crystal  case  functional  remark  Zn 2p BE shift vs. mean Zn BE of the defect-free film [eV]
amorphous In-Ga-Zn oxide (In:Ga:Zn = 1:3:2)  Zn atom (with a share of the trapped electrons; neighbours O at 1.94, 1.98 and 2.09 Å; nearest metal In at 2.59 Å; 1.91 Å from the defect) at an O vacancy (charge 0; the missing O was bonded to 2 In, 1 Ga and 1 Zn; nearest metals In at 1.8 Å, Zn at 1.9 Å, In at 2.3 Å, Zn at 3.2 Å and Ga at 3.2 Å)  r2SCAN ΔSCF  not checked against measurements; a learned potential made the glass; includes a lasting rearrangement of the glass  -0.31